First-principles data

CaHfPt2 intermetallic (space group Amm2), cell parameters taken from BaHfPt2; DFT (LDA); density of electronic states g(E) within roughly 0.2 eV on either side of the Fermi level 0.558 states/eV per atom; Fermi velocity averaged over the Fermi surface 4.844 10⁵ m/s
MnFeO3 (manganese iron oxide) (space group R3c); DFT (PBEsol) (remark: doubtful); density of electronic states g(E) within roughly 0.2 eV on either side of the Fermi level 0.517 states/eV per atom; near-EF spin polarization -55.61 %
CaMn2SbBi (space group P3m1), -1.6% [11-20] uniaxial strain; DFT (LDA) (remark: doubtful); density of electronic states g(E) within roughly 0.2 eV on either side of the Fermi level 0.526 states/eV per atom
ordered Sn0.4Si0.6 (space group R3m), cell parameters taken from Ge2Si3; DFT (PBEsol); density of electronic states g(E) within roughly 0.2 eV on either side of the Fermi level 0.095 states/eV per atom
TiSi (titanium silicide) (space group Cmmm), P = 7.5 GPa; DFT (LDA); density of electronic states g(E) within roughly 0.2 eV on either side of the Fermi level 0.481 states/eV per atom
Sn2PbSi (space group Pmm2); DFT (PBEsol); density of electronic states g(E) within roughly 0.2 eV on either side of the Fermi level 0.131 states/eV per atom
HfN (hafnium nitride) (space group P6_3/mmc), initial structure: P63/mmc; DFT (PBE); density of electronic states g(E) within roughly 0.2 eV on either side of the Fermi level 0.263 states/eV per atom; Fermi velocity averaged over the Fermi surface 4.981 10⁵ m/s
WVS2Se2 (space group P3m1); PBE+D3(BJ); density of electronic states g(E) within roughly 0.2 eV on either side of the Fermi level 0.246 states/eV per atom; near-EF spin polarization -44.27 %; largest on-site spin moment 0.737 μ_B
ZrTiSi2 (space group Pmn21); PW91; density of electronic states g(E) within roughly 0.2 eV on either side of the Fermi level 0.301 states/eV per atom
NbMoCN (space group P3m1); DFT (PBE); density of electronic states g(E) within roughly 0.2 eV on either side of the Fermi level 0.384 states/eV per atom; Fermi velocity averaged over the Fermi surface 3.282 10⁵ m/s
tetragonal BaFe2As2, (110) in-plane biaxial strain of -1.5%; DFT (PBE) (remark: doubtful); density of electronic states g(E) within roughly 0.2 eV on either side of the Fermi level 0.625 states/eV per atom; strain energy per atom 4.655 meV/atom; average in-plane stress (tensile positive) -2.473 GPa
Ti3C2F (space group P-4m2), under +3.38% shear between [100] and [001]; DFT (PBE) (remark: doubtful: this method may have relaxed the cell to another structure than the given one); density of electronic states g(E) within roughly 0.2 eV on either side of the Fermi level 0.636 states/eV per atom; strain energy per atom -1.408 meV/atom; τ -3.037 GPa
VSnS4 (vanadium tin sulfide) (space group Cmmm), P = 3 GPa; DFT (PBEsol); density of electronic states g(E) within roughly 0.2 eV on either side of the Fermi level 0.364 states/eV per atom; near-EF spin polarization 60.52 %; largest on-site spin moment 1.074 μ_B
TiGaAl2Sb4 (space group P-4m2); DFT (PBE); density of electronic states g(E) within roughly 0.2 eV on either side of the Fermi level 0.564 states/eV per atom; near-EF spin polarization 99.47 %; VRH shear modulus G 16.17 GPa; E_VRH 43.49 GPa; c11 76.12 GPa; c12 24.11 GPa
Hf3Zn (space group Pmm2); DFT (r2SCAN); density of electronic states g(E) within roughly 0.2 eV on either side of the Fermi level 0.746 states/eV per atom; Fermi velocity averaged over the Fermi surface 2.297 10⁵ m/s
simple cubic Bi, P = 3 GPa; PBE+SOC; density of electronic states g(E) within roughly 0.2 eV on either side of the Fermi level 0.574 states/eV per atom; Fermi velocity averaged over the Fermi surface 12.38 10⁵ m/s
CrW2CN2 (space group Amm2); DFT (PBEsol); density of electronic states g(E) within roughly 0.2 eV on either side of the Fermi level 0.468 states/eV per atom
AgInTe2 (silver indium telluride) (space group R3m); DFT (r2SCAN); density of electronic states g(E) within roughly 0.2 eV on either side of the Fermi level 0.151 states/eV per atom
Hf2TiNbN4 (space group Cmmm), +1% biaxial strain in the (001) plane; DFT (LDA); density of electronic states g(E) within roughly 0.2 eV on either side of the Fermi level 0.404 states/eV per atom
HfTi2 intermetallic (space group C2/m), +2.4% uniaxial deformation along [001], cell otherwise fixed; DFT (PBE); density of electronic states g(E) within roughly 0.2 eV on either side of the Fermi level 1.121 states/eV per atom; strain energy per atom 5.457 meV/atom; uniaxial normal stress (compression negative) 3.781 GPa
Ba2CuS3 (space group P-6); DFT (PBEsol); density of electronic states g(E) within roughly 0.2 eV on either side of the Fermi level 0.973 states/eV per atom
Ti2CoAl3 intermetallic (space group P4mm), P = 2.5 GPa; DFT (PBE); density of electronic states g(E) within roughly 0.2 eV on either side of the Fermi level 0.777 states/eV per atom
Si2CGe (space group P3m1); LDA+SOC; density of electronic states g(E) within roughly 0.2 eV on either side of the Fermi level 0.247 states/eV per atom
Mo2Cu (space group Fm-3m); DFT (PBE); density of electronic states g(E) within roughly 0.2 eV on either side of the Fermi level 0.904 states/eV per atom; Fermi velocity averaged over the Fermi surface 4.588 10⁵ m/s
Ni3Sn2Bi2 intermetallic (space group Cm), -1% [100] uniaxial strain; DFT (r2SCAN); density of electronic states g(E) within roughly 0.2 eV on either side of the Fermi level 0.474 states/eV per atom
MnAl (space group Pm-3m); DFT (r2SCAN); density of electronic states g(E) within roughly 0.2 eV on either side of the Fermi level 0.506 states/eV per atom; Fermi velocity averaged over the Fermi surface 5.509 10⁵ m/s; near-EF spin polarization -42.43 %; largest on-site spin moment 3.362 μ_B; vs experimental value: MnAl (τ, P4/mmm): ordered moment = 1.94 μB (for Mn)
TaSSe (space group R3m); RPBE; density of electronic states g(E) within roughly 0.2 eV on either side of the Fermi level 0.783 states/eV per atom; Fermi velocity averaged over the Fermi surface 2.570 10⁵ m/s
Ti3SSe5 (space group P3m1); rev-vdW-DF2; density of electronic states g(E) within roughly 0.2 eV on either side of the Fermi level 0.296 states/eV per atom
AgCuIn (space group I4mm), +0.5% uniaxial strain along [001]; DFT (r2SCAN); density of electronic states g(E) within roughly 0.2 eV on either side of the Fermi level 0.234 states/eV per atom; Fermi velocity averaged over the Fermi surface 12.66 10⁵ m/s
Co2Ni2GeSi3 (space group Pm); DFT (r2SCAN); density of electronic states g(E) within roughly 0.2 eV on either side of the Fermi level 0.356 states/eV per atom
Mn2Sb (manganese antimonide) (space group P4/nmm), spin-paired calculation; DFT (PBE); density of electronic states g(E) within roughly 0.2 eV on either side of the Fermi level 1.297 states/eV per atom
Ta2CS2, sheet; PBE+SOC; density of electronic states g(E) within roughly 0.2 eV on either side of the Fermi level 0.278 states/eV per atom